Simulation summary

According to DFT (r2SCAN), Zn4Ni2Sc (I4/mmm, no. 139) has an absorption of a small sphere in water (400 to 700 nm) of 16 μm²/μm³ and an absorption of a small sphere in water (700 to 1350 nm) of 5.5 μm²/μm³. At the r2SCAN+rVV10 level, AuLa4AsS2 (P2/m, no. 10) shows a formation energy of -1.84 eV/atom. According to DFT (r2SCAN), Sn2PtY (Cmcm, no. 63) has an interband ε2 (0.5 eV) of 31, an interband ε2 (0.75 eV) of 36, an interband ε2 (1 eV) of 33, an interband ε2 (1.25 eV) of 25, an interband ε2 (1.5 eV) of 19 and an interband ε2 (2 eV) of 18. According to r2SCAN+rVV10, LuPoBr (Pmmn) has a mean Bader basin volume (Lu) of 15.7 Å³, a mean Bader basin volume (Po) of 46.4 Å³ and a mean Bader basin volume (Br) of 40.3 Å³. According to DFT (r2SCAN), ordered Ba0.2Sr0.8NbO3 (P4/mmm, no. 123) has an elastic constant (C11) of 370 GPa, an elastic constant (C12) of 101 GPa, an elastic constant (C13) of 97.9 GPa, an elastic constant (C33) of 367 GPa, an elastic constant (C44) of 71.0 GPa and an elastic constant (C66) of 71.8 GPa. According to r2SCAN+rVV10, La4GaSe2S (P2/m) has a states at the Fermi level per eV per atom of its element (La 5d) of 0.63, a states at the Fermi level per eV per atom of its element (La 4f) of 0.12, a states at the Fermi level per eV per atom of its element (Ga 4s) of 0.003, a states at the Fermi level per eV per atom of its element (Ga 4p) of 0.63, a states at the Fermi level per eV per atom of its element (Se 4p) of 0.075 and a states at the Fermi level per eV per atom of its element (S 3p) of 0.039. According to DFT (r2SCAN), SnLa2Si2 (Cmmm, no. 65) has a mean Bader charge (La) of 1.36 e, a mean Bader charge (Sn) of -0.87 e and a mean Bader charge (Si) of -0.92 e. According to DFT (r2SCAN), TiB (Cmcm, no. 63) has a unscreened plasma energy of free electrons of 4.71 eV, a least unscreened plasma energy over polarisations of 3.38 eV, a lowest plasmon of 21.02 eV, a sunlight absorbed by an opaque piece of 49 %, a daylight through a 10 nm film of 31 % and a width of hyperbolic range of 0.15 eV. According to DFT (r2SCAN), Ca4Ag2Sn (R-3m) has a wavelength (dip in reflectance) of 720 nm and a reflectance (dip in reflectance) of 58 %. According to DFT (r2SCAN), Ga3AgPt4Ba2 (P-4m2, no. 115) has a shear modulus of 16.4 GPa, a Young's modulus of 46.6 GPa, a Poisson ratio of 0.42, a density of 10.7 g/cm³, a hydrostatic bulk modulus of 93.9 GPa and a universal anisotropy index of 3.6. At the DFT (r2SCAN) level, TaTi3N (C2/m, no. 12) shows a resistivity times mean free path along worst axis of 39.7 ×10⁻¹⁶ Ω m². According to DFT (r2SCAN), Cu2YGe2 (I4/mmm, no. 139) has a width of hyperbolic range of 0.00 eV and a mean interband ε2 from 800 to 2500 nm of 27.